Computed values

When an iron substitutional on gallium (Fe_Ga) in gallium antimonide (GaSb) is calculated with HSE06 (remark: this charge state isn't settled), the shortest Fe–Sb bond length, q = -1 is 2.62 Å and the iron displacement from the lattice site in the -1 charge state is 0.08 Å.
When a zinc substitutional (Zn_Si) in silicon (Si) (neutral defect with 2 unpaired electrons, concentration 1 × 10²⁰ cm⁻³) is calculated with r2SCAN + T-matrix and Boltzmann transport (remark: this method missed its lab check; leaves out scattering by the defect's spin or reorientation; rough, as its electronic state depends on the k-points; sensitive to a small gap between the defect's levels), the lattice thermal conductivity κL at room temperature in the mass-only approximation for defect scattering is 112 W/m-K and the LTC at room temperature with the defect modelled solely by changes in interatomic force constants is 81.5 W/m-K.
We ran ωB97X-D3(BJ) on gaseous BH2(OH)⁺ (doublet, cation of: hydroxyborane) and found that its min. B-H distance (centre to ligand) is 1.260 Å, its longest centre–ligand distance r_max(B–H) is 1.280 Å, its internuclear separation R(B–O) is 1.255 Å, its θ(H–B–H) is 91 degrees, its smallest angle between B–H and B–O bonds at the same B atom is 134 degrees and its maximum H-B-O angle is 135 degrees.
When the gas-phase oxidative addition CoCp(CO) + SiH2Cl2 → Co(SiH2Cl)CpCl(CO) is calculated with collision-limit rate theory on PBE0-D3(BJ)//ωB97X-D3(BJ) (remark: the same calculation in ωB97M-V missed its lab check on rates; no saddle was found, and the real rate may be far lower; needs a change of spin, so may be far slower; may be far slower at low pressure), the base-10 logarithm of an upper bound to the singlet-path bimolecular rate constant in cm³ molecule⁻¹ s⁻¹ at 100 °C in the high-pressure limit is -11.7, the base-10 logarithm of an upper bound to the singlet-path bimolecular rate constant in cm³ molecule⁻¹ s⁻¹ at 200 °C in the high-pressure limit is -12.6, the base-10 logarithm of an upper bound to the singlet-path bimolecular rate constant in cm³ molecule⁻¹ s⁻¹ at 300 °C in the high-pressure limit is -13.1 and the base-10 logarithm of an upper bound to the singlet-path bimolecular rate constant in cm³ molecule⁻¹ s⁻¹ at 400 °C in the high-pressure limit is -13.4.
When a regular Si-Si bond with added H and NH2 near the interface of SiO2 on Si(001) (model 2) (1.9 angstroms inside the silicon from interface 1) is calculated with HISS (remark: one site in one model; a lower structure may be missing; not checked against measurements), the passivation reaction energy (negative if exothermic) exchanging atoms with H2 molecules and N2 molecules (Fermi level at mid-gap of Si) is -1.12 eV and the passivation reaction energy (negative if exothermic) from NH3 (Fermi level at mid-gap of Si) is 0.11 eV.
We ran r2SCAN+rVV10 with PBEsol's Born charges and ε∞ on SrHfO3 (perovskite) (-2% biaxial strain in the (110) film plane, Pnma symmetry, pseudocubic axes a ≤ b, one domain, cell shape and volume fixed, 0 K) (remark: not checked against measurements) and found that its mean static dielectric constant ε0 is 23.8, its zero-frequency dielectric constant for E ⊥ film plane is 28.0, its εs along a is 25.1, its static dielectric constant along b is 25.1 and its static relative permittivity along the c axis is 21.3.
When thermal atomic layer deposition of RhSi from [RhCl(CO)2]2 and then SiH3N(CH3)2 on the silicon-terminated RhSi(011) surface (MnP structure, b < a < c) (doses: 10 Pa for 2 s then 100 Pa for 10 s, with 5 s purges) is calculated with a mean-field microkinetic model on r2SCAN+rVV10//rev-vdW-DF2 (worse than guessing on published processes) (remark: this model missed its lab check; growth from the precursor alone may be false; the model has no sink for the precursor's carbon, so any that stays limits growth; some by-products' volatility is assumed; saturation is unsure, as dense layers rebuild the surface; no growth of RhSi, with solid C favoured; that may be false, as this functional puts deposition too far uphill), the net number of Rh atoms deposited per unit area per cycle at 100 °C is 0.00 atoms/nm² and the net number of Si atoms deposited per unit area per cycle at 100 °C is 0.00 atoms/nm².
We ran PBEsol on antipolar orthorhombic (Pbca) ZrO2 with Sc on 6.25% of the cation sites, compensating vacancies on 1.56% of the O sites and uncompensated vacancies on 1.56% of the O sites (stress-free, one quasi-random Zr30Sc2O62 cell) (remark: not checked against measurements) and found that its E − E_Pca2_1 is -7.4 meV per formula unit.
When an O atom (neighbours Ga at 1.94 Å (which has 5 O), Zn at 1.99 Å (5 O), In at 2.07 Å (6 O), In at 2.20 Å (5 O)) in a-In–Ga–Zn–O with cation ratio In:Ga:Zn = 5:1:6 (quenched structure 3 without defects, reorganized into a lower-energy form, spectrum broadened by 1 eV, energy scale aligned using the measured ZnO peak) is calculated with r2SCAN with a full core hole (remark: not checked against measurements; a learned potential made the glass), the σ_peak (O K-edge absorption, 1st of 2 peaks) is 0.84 Mb and the peak absorption cross section at the oxygen K edge (2nd peak out of 2) is 0.92 Mb.
When the gas-phase dissociative electron attachment e⁻ + PCl2(NHMe) → PCl2⁻ + NHMe is calculated with ωB97M-V//ωB97X-D3(BJ) (remark: not checked against measurements), the thermochemical reaction threshold ΔE(0 K) is 1.73 eV.
We ran HSE06 on r2SCAN geometries on an O atom (bonded to 3 Ga; 3.01 Å from the defect) at interstitial H (charge -1; as a hydroxyl; nearest metals Ga at 2.0 Å, Ga at 2.5 Å, Ga at 2.5 Å, Ga at 3.1 Å and Ga at 3.7 Å) in Ga2O3 in the amorphous state (remark: such values missed their lab check; a learned potential made the glass; metals trap two of the electrons, and in HSE06 such forms are almost never as stable as charge +1; the sign means little, as η is near 1) and found that its C_Q (e²qQ/h) of ¹⁷O is 5.09 MHz.
We ran r2SCAN ΔSCF on a Ga atom (neighbours O at 1.80, 1.85, 1.87 and 1.88 Å; nearest metal Zn at 3.02 Å) in amorphous In-Ga-Zn oxide (In:Ga:Zn = 2:2:1) (defect-free, quenched sample 7) (remark: not checked against measurements; a learned potential made the glass) and found that its Ga 2p core-level shift (CLS) from the mean Ga binding energy in the pristine film is -0.48 eV.
We ran LAK on r2SCAN geometries on an O atom (bonded to 1 In and 2 Ga; to 1 In, 2 Ga and 1 Zn without the defect; 2.15 Å from the defect) at an O vacancy (charge 0; the missing O was bonded to 2 In, 1 Ga and 1 Zn; nearest metals Zn at 1.4 Å, In at 2.3 Å, In at 2.4 Å, Ga at 2.4 Å and Zn at 3.5 Å) in amorphous In-Ga-Zn oxide (In:Ga:Zn = 2:1:1) (remark: such values missed their lab check; a learned potential made the glass; it may ionize in a larger cell) and found that its C_Q (e²qQ/h) of ¹⁷O is -3.67 MHz.
When monoclinic (P21/c) ZrO2 with Sc on 6.25% of the cation sites and compensating vacancies on 1.56% of the O sites (clamped to the polar phase's (001) plane at -1% biaxial strain, in its own lowest orientation, one quasi-random Zr30Sc2O63 cell) is calculated with LDA (remark: not checked against measurements), the shortest pseudocubic lattice parameter is 4.965 Å, the middle pseudocubic lattice parameter is 5.149 Å and the long-axis lattice parameter of the pseudocubic cell is 5.284 Å.
We ran HISS on a Si dangling bond (backed by two Si and one Ge) with N in place of the Si near the interface of HfO2/SiO2 on Si0.75Ge0.25(001) strained to Si (Si0.75Ge0.25 side, 0.5 Å from interface 1, i.e. the upper (001) face of Si0.75Ge0.25 meeting SiO2) (remark: one site in one model; not checked against measurements) and found that its passivation reaction energy (negative if exothermic) exchanging atoms with N2 molecules and Si (Fermi level at mid-gap of Si0.75Ge0.25) is 0.01 eV.
We ran rev-vdW-DF2 on atomic Ti adsorbed on Si-terminated C54-TiSi2(111) (remark: this method missed its lab check) and found that its formation energy relative to Ti(s) is -0.23 eV.
We ran HSE06 on r2SCAN geometries on an O atom (bonded to 3 In and 1 Ga; 3.63 Å from the defect) at interstitial H (charge -1; as a hydroxyl; nearest metals In at 2.6 Å, In at 2.7 Å, Ga at 2.9 Å, Ga at 3.0 Å and Ga at 3.2 Å) in amorphous InGaO_x (In/Ga = 1/2) (remark: such values missed their lab check; a learned potential made the glass; metals trap two of the electrons, and in HSE06 such forms are almost never as stable as charge +1; includes a lasting rearrangement of the glass) and found that its C_Q (e²qQ/h) of ¹⁷O is 2.52 MHz.
When a carbon substitutional on nitrogen (C_N) in h-boron nitride (P6_3/mmc) (at the measured lattice, charge 0, spin 1/2, about D3h symmetry) is calculated with PBEsol on HSE06 geometries, the combined contribution of all boron atoms to the net spin magnetisation is 0.17 electrons, the combined contribution of all carbon atoms to the net spin magnetisation is 0.52 electrons and the combined contribution of all nitrogen atoms to the net spin magnetisation is 0.31 electrons.
When an In atom (bonded to 5 O and 1 H; to 5 O without the defect; 2.02 Å from the defect) at interstitial H (charge -1; as H on metal; nearest metals In at 1.9 Å, In at 2.0 Å, Zn at 2.2 Å, Ga at 3.2 Å and Zn at 3.3 Å) in amorphous InGaZnO4 of low density (5.53 g/cm³) is calculated with LAK on r2SCAN geometries (remark: such values missed their lab check, which had only other elements; a learned potential made the glass; usually not the lowest form at this charge), the nuclear quadrupole interaction constant C_Q(¹¹⁵In) is -162 MHz.
When an In atom (bonded to 6 O; to 5 O without the defect; 3.35 Å from the defect) at an O vacancy (charge +2; the missing O was bonded to 4 In; nearest metals In at 2.3 Å, In at 2.3 Å, In at 2.3 Å, In at 2.5 Å and In at 3.3 Å) in amorphous InZnO_x (In/Zn = 1/1) is calculated with HSE06 on r2SCAN geometries (remark: such values missed their lab check, which had only other elements; a learned potential made the glass; the structure isn't a minimum in HSE06; includes a lasting rearrangement of the glass), the nuclear quadrupole interaction constant C_Q(¹¹⁵In) is 247 MHz.
We ran transition-state theory on rev-vdW-DF2//r2SCAN+rVV10 on the reaction [C4H9S]* + RuCp2 → C5H5* + [C4H9S]Ru(C5H5) (RuCp2 = bis(cyclopentadienyl)ruthenium) at a full inhibitor layer of butanethiol (bound by BuSH → C4H9S* + ½ H2; 5.6 per nm²), less one molecule per cell, on TiN (100), bare (in-plane cell area 1.78 nm², pressure of the gas 10 Pa) (remark: not checked against measurements; from a constrained structure, not a true saddle; the reference layer relaxed to a lower form; with estimated vibrations) and found that its log10 of the surface reaction rate constant relative to the adsorbed state, k in s⁻¹, T = 250 °C is -31.7.
When hydrogen hopping between interstitial positions in aluminum arsenide (AlAs) (path: the lowest for long-range travel, charge -1) is calculated with r²SCAN (remark: not checked against measurements), the diffusion barrier at -1.5% volume change under isotropic (hydrostatic) strain is 1.326 eV, the diffusion barrier at +1.5% volume change under isotropic (hydrostatic) strain is 1.293 eV, the Em at -2% biaxial (001) in-plane strain, most favourable orientation is 1.241 eV, the Em at +2% biaxial (001) in-plane strain, most favourable orientation is 1.082 eV, the lowest migration barrier over all orientations with uniaxial stress along [110] giving -1% strain is 1.317 eV and the lowest migration barrier over all orientations with uniaxial stress along [110] giving +1% strain is 1.190 eV.
We ran HSE06 (partly with r2SCAN force constants) + T-matrix and Boltzmann transport on interstitial W in 4H-SiC (P63mc) (4H polytype, neutral, 1e20 defects/cm³) (remark: the same calculation in r2SCAN missed its lab check; from a small supercell, whose images affect the defect strongly) and found that its mode-averaged phonon-defect scattering rate at 2 THz with only the interatomic force constants (IFCs) perturbed is 0.17 ns⁻¹, its mode-averaged phonon-defect scattering rate at 3 THz with only the interatomic force constants (IFCs) perturbed is 0.98 ns⁻¹, its mode-averaged phonon-defect scattering rate at 4 THz with only the interatomic force constants (IFCs) perturbed is 4.0 ns⁻¹, its mode-averaged phonon-defect scattering rate at 6 THz with only the interatomic force constants (IFCs) perturbed is 93 ns⁻¹, its mode-averaged phonon-defect scattering rate at 8 THz with only the interatomic force constants (IFCs) perturbed is 170 ns⁻¹ and its mode-averaged phonon-defect scattering rate at 12 THz with only the interatomic force constants (IFCs) perturbed is 210 ns⁻¹.
When initially bare Al(100), after adsorbing 18.9 F per nm² (1.27 nm² cell) is calculated with RPBE//r2SCAN+rVV10 (remark: a rebuilt layer, which a real surface needn't reach; r2SCAN+rVV10 missed its lab check on level shifts), the φ is 4.61 eV and the ΔΦ relative to the unmodified surface is 0.37 eV.
We ran CCSD(T)//PBE0-D3(BJ) on the gas-phase reaction [BMeCl2]2 → 2 BMeCl2 (remark: not checked against measurements; the dimer is a loose pair) and found that its enthalpy of dissociation at 298 K is 11.0 kJ mol⁻¹.
We ran a collision-limit estimate on ωB97M(2)//PBE0-D3(BJ) on the gas-phase reaction WCl3(NMe2)3 → WCl2(NMe2)3 + Cl (remark: not checked against measurements; the functionals disagree widely) and found that its common logarithm of an upper bound on the high-pressure-limit rate constant in s⁻¹ at 200 °C is -14.8, its common logarithm of an upper bound on the high-pressure-limit rate constant in s⁻¹ at 300 °C is -9.2 and its common logarithm of an upper bound on the high-pressure-limit rate constant in s⁻¹ at 400 °C is -5.3.
When a Zn atom (neighbours O at 1.92, 1.95, 1.99 and 2.12 Å; nearest metal Ga at 2.87 Å; 2.28 Å from the defect) at an O vacancy holding one H (charge 0; as H on metal; the missing O was bonded to 4 Zn; nearest metals Zn at 1.5 Å, Zn at 2.3 Å, Zn at 2.9 Å, Zn at 3.1 Å and Zn at 3.2 Å) in a-In–Ga–Zn–O with cation ratio In:Ga:Zn = 1:1:4 is calculated with HSE06 on r2SCAN geometries (remark: a learned potential made the glass; it may ionize in a larger cell; this form is never the stable one in HSE06), the spin-up minus spin-down s-electron count in the atomic PAW sphere is 0.004 electrons, the np↑ − np↓ within the atomic PAW sphere is 0.005 electrons and the nd↑ − nd↓ in the atom's PAW sphere is 0.006 electrons.
We ran r²SCAN on F-43m GaAs with [S_As] = 1.4×10²¹ cm⁻³ (6.25% of As sites) (without spin-orbit coupling, periodic arrangement of neutral dopant atoms, undoped bulk r2SCAN cell dimensions) (remark: the same calculation in HSE06 missed its lab check) and found that its rigid-band blue shift of the absorption edge of the undoped host at the same electron density is 0.962 eV, its m*_opt (undoped host, rigid bands, same electron concentration) is 0.234 m_0 and its rigid-band unscreened plasma energy of the pristine host at equal electron density is 2.84 eV.
When a copper substitutional on cadmium (Cu_Cd) in cadmoselite (cadmium selenide) (using elemental reference phases for the atomic chemical potentials) is calculated with HSE06 (remark: not checked against measurements), the defect formation energy at mid-gap is 1.56 eV, the most stable charge state with the Fermi level at midgap is -1 e, the formation energy (charge 0, Fermi level at VBM) is 1.70 eV and the formation energy (charge -1, Fermi level at VBM) is 2.35 eV.
We ran rev-vdW-DF2 on the reaction Ir(cod)* → Ir* + cod* on Al/Ir-terminated IrAl(110) (cod: 1,5-cyclooctadiene) (remark: this method missed its lab check; a much lower path may exist; DFT didn't follow the whole path) and found that its intrinsic activation energy of the surface step, from the adsorbed reactant is 2.52 eV.
We ran r2SCAN+rVV10 on an O atom (bonded to 2 Al and Ni of the surface; one of 3 alike) of reacted O3 (split into 3 × O (on Al and Ni)) on clean NiAl(110) slab (adsorption density 1.08 nm⁻²) (remark: other products may be lower) and found that its O(adsorbate)-Al(surface) bond distance is 1.79 Å, its O(adsorbate)-Ni(surface) bond distance is 2.02 Å and its z − z(top heavy atom of the adsorbate-free surface) is 1.0 Å.
We ran ωB97M-V//ωB97X-D3(BJ) on the reaction Si3Cl8(g) + e⁻ → SiCl3SiClSiCl3⁺(g, rearranged) + Cl⁻(g) + e⁻ (parent molecule: octachlorotrisilane) (remark: not checked against measurements) and found that its thermochemical reaction threshold ΔE(0 K) is 8.34 eV.